When the (001) facet of calcium metavanadate (C2/c, No. 15) (11.1-Å-thick slab) is calculated with DFT-HSE06, the valence band maximum below the vacuum level is 7.97 eV.
When substitutional vanadium on the Mo site in NbMoAlC (P63mc, No. 186) (1 in every 8 substituted) is calculated with MACE-MPA-0 (machine-learned potential), the substitution energy E_sub is -0.96 eV.